{"compound": "VMoFe", "space_group": "P4/nmm", "method": "PBEsol+DMFT", "largest local d moment surviving at long times in the paramagnet [μ_B]": 1.180, "highest instantaneous on-site magnetic moment of the d electrons [μ_B]": 2.057, "m*/m_band": 2.691}
{"compound": "brownmillerite-type Sr₂In₂O₅", "system": "-1.5% uniaxial strain along [010]", "method": "HSE06", "theoretical min. direct gap [eV]": 2.344, "strain energy per atom [meV per atom]": 1.524, "σ (uniaxial, tension positive) [GPa]": -1.938}